{"compound": "reaction Rh(cod)* + O* → Rh* + cyclo[CH(O)CH2CH2CHCHCH2CH2CH]* on Rh(211)", "system": "cod: 1,5-cyclooctadiene", "method": "optB88-vdW//rev-vdW-DF2", "remark": "this method puts whole depositions too far uphill", "reaction energy for separately adsorbed reactants and products [eV]": 1.01}
{"compound": "single Nb atom on freestanding 1H-WS2 monolayer with an S divacancy formed by removing the top and bottom S atoms of one column", "system": "at the transition state for crossing the sheet", "method": "r2SCAN+rVV10", "atom–sheet distance, measured from the sheet's mid-plane [Å]": 0.00, "Nb Bader charge [e]": 0.74, "m_Hirshfeld(Nb) [Bohr magnetons]": 0.53, "spin moment of the whole cell (N↑ − N↓) [Bohr magnetons]": 1, "shortest Nb-W distance [Å]": 2.35, "shortest Nb-S distance [Å]": 2.68}